Simulation summary

[HSE06] ordered Hf0.5Zr0.5O2 (space group Pc, monoclinic), Hf-site La complexed with Hf-site W (LaHf–WHf), polar orthorhombic phase, Hf and Zr in alternate (001) planes, charge -1, spin 1, about C1 symmetry, nucleus: Zr with 7 O at 2.01 to 2.34 Å, 3.44 Å from the atom with the most spin (remark: hardly checked against measurements for such a metal; the isotropic part is numerically unsure by about 3 MHz; the isotropic part lacks core polarization): principal ⁹¹Zr hyperfine value (smallest in size) = -4.27 MHz, principal ⁹¹Zr hyperfine value (middle in size) = -4.83 MHz, principal ⁹¹Zr hyperfine value (largest in size) = -5.87 MHz
[HSE06] monoclinic ZrO2 (space group P21/c), Nb on Zr's site next to a vacancy of O, charge -1, spin 1, on the O site with 4 Zr at a mean 2.21 Å, about C1 symmetry, nucleus: Zr with 6 O at 2.01 to 2.32 Å, 3.3 Å from the atom with the most spin (remark: hardly checked against measurements for such a metal; the isotropic part is numerically unsure by about 3 MHz; the isotropic part lacks core polarization): principal ⁹¹Zr hyperfine value (smallest in size) = 5.78 MHz, principal ⁹¹Zr hyperfine value (middle in size) = 5.87 MHz, principal ⁹¹Zr hyperfine value (largest in size) = 9.41 MHz